Computed values

At the r2SCAN+rVV10 level, Pb₂K₅S₅ (C2/m, #12) shows a states at the Fermi level of 0.19 per eV per atom.
At the r²SCAN level, AuCu₃Ba₂Sb₄ (P-4m2, #115) shows a states at the Fermi level of 0.34 per eV per atom.